Calculated properties

According to LDA, In2Al2PBi3 (Pmm2) (+2.4% biaxial strain in the (010) plane, other dimensions held) has a computed E_gap of 0.00 eV.